Crystal, Space group, System, Method, Remark, Result
NdRhSi3, I4mm, -, v2-sregTM, -, computed band gap E_g 0.00 eV
Ti2ZnN, P63/mmc, "Pb-on-Ti substitution (Pb_{Ti}), 1 of 16 replaced", r2SCAN+rVV10, -, energy of substitution 3.37 eV
MnAu2Al, P4/mmm, "neutral Mn-on-Al antisite (Mn_{Al}), 32-site supercell", r2SCAN+rVV10, not the ground state, DOS within ~0.4 eV of E_F 0.384 states/eV per atom; spin polarization near the Fermi level -24.61 %; total spin moment per cell 38.18 Bohr magnetons; largest atomic spin magnetic moment 4.276 Bohr magnetons
HfPd4In3, I4/mmm, "neutral Pd-on-Hf antisite (Pd_{Hf}), 32-site supercell", vdW-DF-cx, -, DOS within ~0.4 eV of E_F 0.367 states/eV per atom
ScSeS, P-1, "(100) facet, film 14.9 angstroms in thickness", HSE12, -, computed smallest direct gap 1.907 eV
ScRhAu2, P4/mmm, "Zr-on-Sc substitution (Zr_{Sc}), 1 of 8 replaced", SevenNet-0 (machine-learned potential), -, energy of substitution 0.34 eV
RuRh2Co, P4/mmm, "(110) facet, film 7.5 angstroms in thickness", WC, -, magnetic moment 0.44 μB/atom
Pd5AuAl6, P2/m, "(001) surface, 13.0 Å film", GGA-PBEsol, -, surface energy per unit area 1.35 J/m^2
Pd, Fm-3m, "Ag substituting for Pd, 1 in 27", GGA-PBEsol, -, energy of substitution -0.01 eV
Nb6Mo5Cu, Immm, -, r2SCAN+SOC, -, DOS within ~0.4 eV of E_F 0.692 states/eV per atom
Si7C, Cm, -, r²SCAN, -, DOS within ~0.4 eV of E_F 0.066 states/eV per atom
CaSb2F12, C2, "two-dimensional (2D) nanosheet, 1 monolayer", rVV10, -, ΔH_f -2.65 eV/atom
Mg2HgZnS4, I-42m, -, r2SCAN+D3(BJ)-ATM+SOC, -, CBM effective mass 0.22 mₑ
Ti2PtSi2, P4/mbm, "(100) facet, film 9.3 angstroms in thickness", HSE, -, electron work function 3.92 eV
Mg2PdIn, P4/mmm, -, r2SCAN-L, -, cell volume per atom 18.6 Å3/atom
Mg3Ga2Al, Ibam, "(010) surface, 14.2 Å film", r2SCAN+SOC, doubtful: it includes the strain energy of another functional's geometry, surface energy per unit area 0.72 J/m^2
HgZnS2, Pna21, -, PET-OMAD-S (machine-learned potential), -, cell volume per atom 22.0 Å3/atom
Pb2Sn2S3Se, Pm, "Ge substituting for Sn (next to 4 S and 2 Se), 1 in 8", r²SCAN, -, computed HOMO-LUMO energy gap ΔE_HL 0.108 eV
Ba2ZrSnO6, Fm-3m, "Bi-on-Sn substitution (Bi_{Sn}), 1 of 4 replaced", HSE, doubtful: it includes the strain energy of another functional's geometry, energy of substitution 3.79 eV
LaAlGeO5, C2/c, "neutral Al vacancy, 48-atom cell", r²SCAN, -, average outward relaxation of the first-neighbor shell around the defect 0.267 angstrom; largest displacement of a host atom 0.822 angstrom
Ca2TiPt3Si4, C222, "Pd-on-Pt substitution (Pd_{Pt}) (4-fold site), 1 of 9 replaced", HISS, -, DOS within ~0.4 eV of E_F 0.346 states/eV per atom
Ag2CdSiS3Se, Cm, "(010) facet, film 15.7 angstroms in thickness", r2SCAN+rVV10, -, computed smallest direct gap 1.685 eV
Ca8ZnCd3Si4, Pm-3m, -, PET-OMat-S (machine-learned potential), -, transverse elastic wave velocity in the polycrystal 2.737 km/s; θ_D from elastic constants 308.0 K
Ir3Se2Te4, C2/m, -, BLYP, doubtful: it includes the strain energy of another functional's geometry, ΔH_f -0.06 eV/atom
Cd6SnSi5P9As3, P1, far pair, HISS, doubtful: it includes the strain energy of another functional's geometry, energy change ΔE on forming the pair from isolated defects -0.037 eV
Hf5NbPd4Al6, Amm2, -, mBEEF, doubtful: it includes the strain energy of another functional's geometry, excess enthalpy over a mechanical mixture of P-62m Hf3Pd2Al3 and P-62m Nb3Pd2Al3 2.763 meV atom⁻¹
V3Se2S2, Cm, -, HSE, "doubtful: the cells may be in different spin or electronic states, so their differences needn't come from the stated change", magnetic moment 0.29 μB/atom
LaYGe3, Cmcm, "(001) facet, film 4.0 angstroms in thickness", HSE, doubtful: it includes the strain energy of another functional's geometry, surface energy per unit area 0.96 J/m^2
NbSe2IBr, P-1, "Te-on-I substitution (Te_{I}), 1 of 6 replaced", r2SCAN+D3(BJ), -, a 6.783 angstrom; b 6.916 angstrom; lattice constant c 7.681 angstrom; mean dopant–neighbour distance over the 2 closest atoms 2.897 angstrom; volumetric strain based on volume per atom -0.613 %
NaBa2O6I, I4/mmm, "F-on-O substitution (F_{O}), 1 of 18 replaced", SevenNet-l3i5+D3(BJ) (machine-learned potential), -, energy of substitution -1.55 eV
MgSiPAs, Cc, "(010) surface, 8.3 Å film", r²SCAN, -, E_vac − E_CBM 4.26 eV
GaAlBP3, P3m1, -, r²SCAN, -, computed largest E_g near the Fermi energy 1.248 eV; computed HOMO-LUMO energy gap ΔE_HL 1.248 eV